At the r2SCAN meta-GGA level, chlorine at an interstitial site in Ni2Al3 [P-3m1, no. 164] (another low site, Cl takes a site of Ni and pushes that atom out, Cl next to 4 Al, host Ni displaced off the lattice sites, 0.69 Å from the nearest ideal Ni site) shows a vibrational energy ħω of Cl in the fixed host (lowest of three modes) of 16 meV, a vibrational energy ħω of Cl in the fixed host (middle of three modes) of 17 meV and a vibrational energy ħω of Cl in the fixed host (highest of three modes) of 43 meV.